Simulation summary

[HSE] wurtzite GaN (P6_3mc), defect pair of gallium-site cadmium and gallium-site tin (Cd_Ga–Sn_Ga), charge +1, spin 1/2, about Cs symmetry, nucleus: Ga with 4 N at 1.93 to 1.95 Å, 1.95 Å from the atom with the most spin, mean of 2 alike: ⁶⁹Ga nuclear quadrupole coupling eQV_zz/h = 15.3 MHz, EFG asymmetry parameter η = 0.03, Voronoi spin population of the atom = -0.007 electrons, s-projected spin magnetization within the atom's PAW sphere = -0.005 electrons, p-orbital spin population in the atom's PAW sphere = -0.009 electrons, d contribution to the site's PAW-sphere spin magnetisation = 0.008 electrons
[PBEsol on HSE06 geometries] β-Ga2O3 (C2/m), Ca on Ga's site next to Cl on O's site, charge +1, spin 1/2, on the O site with 3 Ga at a mean 1.91 Å and the Ga site with 6 O at a mean 2.00 Å, about C1 symmetry, nucleus: Ga with 4 O at 1.83 to 1.87 Å, 4.32 Å from the atom with the most spin: ⁶⁹Ga nuclear quadrupole coupling eQV_zz/h = 15.4 MHz, Voronoi spin population of the atom = 0.001 electrons